amorphous In-Ga-Zn-O (In:Ga:Zn = 1:1:2), In atom (bonded to 5 O; 3.08 Å from the defect) at interstitial H (charge -1; as H on metal; nearest metals Ga at 1.7 Å, In at 1.9 Å, Zn at 2.7 Å, In at 3.1 Å and Zn at 3.2 Å)
functional: HSE06 on r2SCAN geometries
remark: such values missed their lab check, which had only other elements; a learned potential made the glass; usually not the lowest form at this charge
quadrupole coupling constant C_Q of ¹¹⁵In: -201 MHz

rutile TiO2 with 1 Al for Ti and 1 interstitial H in 8 formula units, lowest arrangement found, (001) film at +2% biaxial strain, space group P1, the ideal rutile cell's axes a ≤ b, single domain at 0 K and fixed strain
functional: DFT (PBEsol)
remark: the same calculation in r2SCAN+rVV10 missed its lab check; the cell is polar, so this may be a frozen ferroelectric's response; undoped rutile TiO2 comes out much too soft
average static dielectric constant: 108
out-of-plane static dielectric constant: 183
static dielectric constant along a: 73.2
static permittivity in the b direction: 68.1
static dielectric tensor component εcc: 183

a shorted capacitor of polar (Pca21) HfO2 (001) between V(110) electrodes, 8 cation planes thick, bcc V strained to fit the film, abrupt single-domain model, polarization counted from cubic fluorite
functional: r2SCAN+rVV10
remark: not checked against measurements
out-of-plane zero-field polarization of the structure at the film center, relative to cubic fluorite: 52.1 μC cm⁻²
D (mid-film): 51.1 μC cm⁻²
mid-film strain along the film normal, referenced to bulk with identical in-plane lattice constants: 0.1 %
bulk-averaged out-of-plane polar cation–anion offset Δz_bulk: 0.29 Å

a shorted capacitor of tetragonal (P4mm) BaTiO3 (001) between RuO2-ended SrRuO3(001) electrodes, 25 cation planes thick, ending in BaO, cubic perovskite SrRuO3 strained to fit the film, abrupt single-domain model
functional: TASK on r2SCAN+rVV10 geometries
remark: the same calculation in HSE06 missed its lab check; sensitive to spin; a band edge is near the Fermi level in r2SCAN+rVV10, so carriers may spill into the film
φBn at the interface where P points from the electrode into the film: 1.36 eV
electron Schottky barrier height with polarization pointing toward the interface: 0.34 eV
hole injection barrier at the electrode from which the polarization points away: 1.25 eV
EF − EV at the interface that the polarisation points towards: 2.27 eV

isolated neutral He–Ag atom pair, lowest electronic state found, positive when Ag carries the partial positive charge
functional: scalar-relativistic r2SCAN
μ at 0.3 Å separation: -0.34 D
μ at 0.35 Å separation: -0.31 D
μ at 0.4 Å separation: -0.30 D
μ at 0.45 Å separation: -0.31 D
μ at 0.5 Å separation: -0.34 D
μ at 0.6 Å separation: -0.52 D

fluorinated α-Al2O3(0001) with 10.2×10¹⁴ F/cm², reaction Al* + 3 F* + 3 H2(g) → Al vacancy + AlH3(g) + 3 HF(g) at a top Al atom (originally bonded to 3 F and 3 O), rebuilt surface, 1.37 nm² simulation cell
functional: rev-vdW-DF2//r2SCAN+rVV10
remark: r2SCAN+rVV10 missed its lab check on which materials etch; the starting site has a lower form; the surface has many rebuilt forms, and lower ones may exist
energy of the overall reaction per atom removed: 9.13 eV

HfHN_ad → HfN_ad + H_ad on the (100) facet of HfN terminated by both Hf and N
functional: harmonic transition-state theory on optB88-vdW//rev-vdW-DF2
remark: the same calculation in rev-vdW-DF2 missed its lab check on barriers; the program warned about an electronic state
log10 of the rate constant of the forward reaction in s⁻¹ at 200 °C: 5.0
log10 of the rate constant of the forward reaction in s⁻¹ at 300 °C: 6.4
log10 of the rate constant of the forward reaction in s⁻¹ at 400 °C: 7.4
log₁₀(k_−1/s⁻¹), reverse step, per site with θ = 1 for each reacting adsorbate, T = 300 °C: 10.0

Si, Al–Fe complex (Al_Si–Fe_i), charge +1, spin 2, about Cs symmetry, nucleus: Fe with 1 Al at 2.45 Å and 9 Si at 2.47 to 2.90 Å, part of the defect and with the most spin
functional: r2SCAN on HSE06 geometries
local spin population from Voronoi analysis: 2.800 electrons

hydrolytic cleavage of the germanium–silicon bond of the SiGe model compound Ge(SiH3)(OH)2-SiH3 facilitated by aqueous HF, 3 additional explicit water molecules, 1 M etchant, direct pathway without adduct formation
functional: PBE0-D3(BJ)/SMD//B3LYP-D4
remark: this method missed its lab check
G_rel of the reactant complex (RC) at 25 °C, with the infinitely separated reactants set to zero: 14.8 kJ mol⁻¹
G(TS) − G(separated reactants) at 25 °C for forming Ge-O, breaking Ge-Si and transferring H: 154.5 kJ mol⁻¹
ΔG of the product complex vs. separated reactants (25 °C): 6.0 kJ mol⁻¹

the gas-phase reaction MgCp2(OMe2) → MgCp2 + Me2O
functional: PBE0-D3(BJ)
remark: not checked against measurements
bond dissociation energy at 298 K (as an enthalpy): 16.5 kJ mol⁻¹
ΔS_rxn at 298 K and 1 bar: 135 J/(mol K)

β-SiC, Sb at the C position, q = +1, without phonon-carrier scattering
functional: HSE06 (partly with r2SCAN force constants) + T-matrix and Boltzmann transport
remark: the same calculation in r2SCAN missed its lab check on dopants that give free carriers; the defect's scattering is probably a little low; may not be converged in the phonon mesh
κL at room temperature with 1 × 10¹⁷ defects/cm³: 535 W/(m K)
lattice thermal conductivity at room temperature for a defect concentration of 1 × 10¹⁸ cm⁻³: 498 W/(m K)
lattice thermal conductivity at room temperature for a defect concentration of 1 × 10¹⁹ cm⁻³: 383 W/(m K)
κL at room temperature with 1 × 10²⁰ defects/cm³: 184 W/(m K)

AlN, La at the Al position
functional: r2SCAN with HSE06 band edges + a polaron self-interaction correction
remark: less sure for a partly filled d or f shell; the host's gap may be too narrow
donor level (+/0) above Ev: 0.90 eV
donor level (+/0) below Ec: 4.70 eV

OH-terminated a-MoO3 (4.1 OH/nm²) as a model for molybdenum native oxide, reaction OH* + H2 → H* + H2O, lateral cell area: 1.46 nm²
functional: ωB97M-V//r2SCAN+rVV10
remark: r2SCAN+rVV10 missed its lab check on barriers; a higher saddle may lie on the way; a lower path may exist; one patch of a glass that a learned potential made
Ea from the adsorbed state: 1.55 eV
apparent activation energy relative to the separated reactants: 1.43 eV

C (Fd-3m), Zn at an interstitial site, net charge -1, 1 unpaired e⁻, 1E20 defects/cc, free-carrier scattering omitted
functional: HSE06 (partly with r2SCAN force constants) + T-matrix and Boltzmann transport
remark: the same calculation in r2SCAN missed its lab check on dopants that give free carriers; leaves out scattering by the defect's spin or reorientation; from a small supercell, whose images affect the defect strongly
mean phonon scattering rate at 4 THz due solely to defect-induced IFC changes: 0.36 ns⁻¹
mean phonon scattering rate at 6 THz due solely to defect-induced IFC changes: 2.1 ns⁻¹
mean phonon scattering rate at 8 THz due solely to defect-induced IFC changes: 11 ns⁻¹
mean phonon scattering rate at 12 THz due solely to defect-induced IFC changes: 87 ns⁻¹
mean phonon scattering rate at 16 THz due solely to defect-induced IFC changes: 170 ns⁻¹
mean phonon scattering rate at 24 THz due solely to defect-induced IFC changes: 140 ns⁻¹

H-terminated Si(001)-(2×1) except at the reaction site, reaction SiH2Cl* + H* → SiH2* + HCl(g) (elimination from an adsorbed fragment; the group's Cl leaves with the other site's H) at the two atoms of one dimer (Ge-SiH2Cl and Ge-H), 2.36 nm² slab cell
functional: r2SCAN+rVV10
remark: the path's product lies well above the lowest
difference in zero-point energy between the separated products and the reactant state (products minus reactant): -0.08 eV

Nb at the Σ19 (116) symmetric tilt grain boundary about [1-10] in bcc Mo, solute replacing Mo at 1.1 Å from the GB plane, coverage of 1 atom per 0.61 nm²
functional: DFT (r2SCAN)
remark: this method missed its lab check
impurity segregation energy with respect to the substitutional position in bulk Mo (negative = attractive): -0.01 eV

α-AlF3(01-12) with one added AlF3 unit, reaction Al* + 3 F* + 2 Sn(acac)2(g) → AlF(acac)2(g) + 2 SnF(acac)(g) at the added Al atom (originally bonded to 5 F), 1.92 nm² cell
functional: ωB97M-V//r2SCAN+rVV10
remark: r2SCAN+rVV10 missed its lab check on which materials etch
energy of the overall reaction per atom removed: 1.84 eV

the gas-phase reaction Pt(OAc)2 → Pt(OAc) + OAc
functional: PBE0-D3(BJ)
initial-state Pt-O bond length for the ligand that is lost: 2.034 Å
total Wiberg-Mayer bond index to the leaving ligand: 0.86
Bader fragment charge of the leaving ligand before dissociation: -0.45 e
non-ZPE-corrected dissociation energy to fragments in their unrelaxed geometries: 481 kJ mol⁻¹

PtCl2(CO)2···SiH2 reactant complex on the gas-phase insertion pathway to Pt(SiH2Cl)Cl(CO)2, singlet spin state
functional: PBE0-D3(BJ)//ωB97X-D3(BJ)
remark: not checked against measurements
relative enthalpy at 298 K (vs. separated reactants): -83.3 kJ mol⁻¹

gas-phase reaction BMe3(NCMe) → BMe3 + MeCN, NCMe: acetonitrile
functional: PBE0-D3(BJ)
remark: this method missed its lab check
bond dissociation energy at 298 K (as an enthalpy): 24.9 kJ mol⁻¹
ΔS_rxn at 298 K and 1 bar: 170 J/(mol K)

gas-phase ion-pair formation e⁻ + ZnMe(SiH3) → ZnMe⁺ + SiH3⁻ + e⁻
functional: r2SCAN-D4//ωB97X-D3(BJ)
remark: not checked against measurements
thermochemical onset at 0 K: 8.99 eV

HfZrO4 (Pc), N at an interstitial site, orthorhombic (polar), (001) planes occupied alternately by Hf and Zr, defect charge -1, O site with CN = 3, C1 local symmetry
functional: DFT (r2SCAN)
bond length r(N–O) in the defect centre: 1.471 Å
total spin magnetic moment: 0 μB

indium gallium oxide (amorphous, 3 In per 1 Ga), In atom (bonded to 5 O at 2.09 to 2.32 Å), undefected host, quenched structure no. 4
functional: HSE06 on r2SCAN geometries
remark: such values missed their lab check, which had only other elements; a learned potential made the glass
quadrupole coupling constant C_Q of ¹¹⁵In: -139 MHz

third transition state in the aqueous cleavage of the Si-Si bond of Si(OSiH3)2(SiH3)-SiH3 (a cluster model of silicon under its native oxide) by OH⁻, 3 further explicit waters, etchant at 1 mol/L, associative path; at this point: H transfer
functional: B3LYP-D4/C-PCM
d(Si–Si) for the bond to the leaving group: 4.080 Å
abs(ν_imag): 678 1/cm